Al1 Fe3 Li4 Mn8 O16 (P-4m2) was studied in DFT-HSE06, where its formation energy equals -2.02 eV per atom.
Within DFT-r2SCAN, LiTaNb2N4 (Pnnm) is found to have a formation energy of -1.38 eV per atom.
Within DFT-r2SCAN, AgAl3O5 (P-1) is found to have a calculated band gap of 2.05 eV.
Within DFT-PBEsol, B4 Mn4 Ta1 W2 (I4/mmm) is found to have a volume of 10.2 Å³ per atom.
Within DFT-r2SCAN, N2 O1 Ti2 (1-31) (P1) is found to have a surface energy of 1.24 J/m².
Within DFT-r2SCAN, Ca1 F6 Zn2 (P-31m) is found to have a net magnetic moment of 0.00 μB per atom.
Within DFT-r2SCAN, O4 Ru1 Zn3 (I4/mmm) is found to have a volume of 9.9 Å³ per atom.
Au4 Mn1 (I4/m) was studied in DFT-r2SCAN, where its bulk modulus equals 142 GPa.